Calculated properties

Calculations on Ni3PdO (Pm-3m) with r2SCAN meta-GGA yield a nearest-neighbour bond length d(Ni–O) of 1.91 Å and a nearest-neighbour bond length d(Ni–Pd) of 2.70 Å.
With r2SCAN meta-GGA, we obtain for Cu3TiTe2Se2 (Cmm2, orthorhombic) a nearest-neighbour bond length d(Ti–Se) of 2.41 Å, a nearest-neighbour bond length d(Cu–Se) of 2.43 Å and a nearest-neighbour bond length d(Cu–Te) of 2.58 Å.
Calculations on Rb2Tl2PbBr6 (C2/m, monoclinic) with r2SCAN+rVV10 yield a nearest-neighbour bond length d(Pb–Br) of 3.04 Å, a nearest-neighbour bond length d(Tl–Br) of 3.26 Å and a nearest-neighbour bond length d(Rb–Br) of 3.38 Å.
With r2SCAN meta-GGA, we obtain for Mg2Al (Cmcm, orthorhombic) a nearest-neighbour bond length d(Mg–Al) of 2.93 Å.